Simulation summary

Compound	Space group	Case	Functional	Remark	Result
gaseous CoCl2(NH2)	-	name: amidodichlorocobalt	binary-encounter-Bethe (BEB) theory on G0W0 levels//ωB97X-D3(BJ)	not checked against measurements	Maxwell-averaged electron ionisation rate coefficient ⟨σv⟩ at Te = 2 eV 2.4e-16 m³/s; Maxwell-averaged electron ionisation rate coefficient ⟨σv⟩ at Te = 3 eV 2.2e-15 m³/s; Maxwell-averaged electron ionisation rate coefficient ⟨σv⟩ at Te = 5 eV 1.5e-14 m³/s; Maxwell-averaged electron ionisation rate coefficient ⟨σv⟩ at Te = 10 eV 8.1e-14 m³/s
uncoated MgO(100) substrate	-	ordered monolayer of the thiol C12H26S (R-SH → RS* + H*, R = dodecyl, H* on a surface anion), 3.25 molecules/nm², 2 per cell	BEEF-vdW on rev-vdW-DF2 geometries	not checked against measurements; protons moved, so the layer isn't quite the equation's product	reaction energy per molecule relative to the uncoated surface and gas-phase molecules (negative = favorable) -1.05 eV
amorphous InGaZnO4 of low density (5.53 g/cm³)	-	In atom (neighbours O at 2.08, 2.13, 2.13, 2.22 and 2.39 Å; nearest metal Zn at 3.13 Å; 2.81 Å from the defect) at an O vacancy with one H 3.2 Å away (charge 0; as H on metal; the missing O was bonded to 3 In and 1 Ga; the metals nearest to the vacant site are In at 1.9 Å, Zn at 2.1 Å, In at 2.3 Å, Ga at 3.0 Å and Ga at 3.5 Å)	HSE06 on r²SCAN geometries	a learned potential made the glass; this form is never the stable one in HSE06	site-projected s spin magnetisation (PAW sphere) 0.011 electrons; on-site p spin magnetisation within the PAW radius 0.006 electrons; net spin of d character in the atom's projector augmented-wave sphere 0.001 electrons
gas-phase dissociative ionization e⁻ + Zr(NH2)3(NMe2) → Zr(NH2)3 + NMe2⁺ (rearranged) + 2 e⁻	-	-	B2GP-PLYP-D3(BJ)//ωB97X-D3(BJ)	not checked against measurements	thermochemical threshold at 0 K 9.56 eV
short-circuited RuO2(100)/Pca2_1-Hf0.5Zr0.5O2(001)/RuO2(100) heterostructure with each electrode terminated by its O plane	-	8 cation planes thick, ordered alloy, rutile RuO2 strained to fit the film, abrupt single-domain model, polarization counted from cubic fluorite, with 1 O added for each outermost cation at its top interface, polarized away from the top interface	PBEsol on r²SCAN+rVV10 geometries	not checked against measurements; sensitive to spin; sensitive to spin in the reference capacitor; the reference film became distorted at an interface	change in the top electron barrier on going from the stoichiometric to the off-stoichiometric interface 0.18 eV
amorphous In-Ga-Zn oxide (In:Ga:Zn = 2:1:2)	-	O atom (bonded to 1 In and 3 Zn; 3.97 Å from the defect) at interstitial H (charge +1; as a hydroxyl; nearest metals Zn at 2.5 Å, Ga at 2.5 Å, Zn at 2.5 Å, In at 2.7 Å and In at 2.7 Å)	HSE06 on r²SCAN geometries	such values missed their lab check; a learned potential made the glass; includes a lasting rearrangement of the glass	¹⁷O C_Q 3.29 MHz
HfO2 (amorphous, 6.7 surface OH per nm²)	-	surface Hf atom (bonded to 6 O, and to Cl of the adsorbate; 3.3 Å below the adsorbate-free surface's top heavy atom) beside intact adsorbed GaCl3, adsorbate coverage of 0.84 per nm²	r²SCAN on r²SCAN+rVV10 geometries	one small patch, and a learned potential made the glass; a bond of the surface opens	ground-state QTAIM charge of Hf 2.60 e; Hf Bader charge (core-hole state, incl. hole charge) 2.73 e
wurtzite ZnO	P63mc	Ir on Zn's site, in its lowest form at each charge	DD-r²SCAN	not checked against measurements	trace of the relaxation volume tensor for q = +1, EF at the VBM 8.7 Å3; relaxation volume ΔV_rel of the +1 charge state, Fermi energy at the conduction band edge 11.2 Å3; rate of change of the formation energy with equibiaxial tensile strain in (001), charge +1, Fermi level at the top of the valence band -185 meV/%; dE_f/dε for uniaxial stress ∥ [100] (ε > 0 in tension, q = +1, EF = E_VBM, min. over orientations) -83 meV/%; maximum strain derivative of the defect formation energy over orientations, uniaxial tension along [100], charge state +1, Fermi level at the VBM -34 meV/%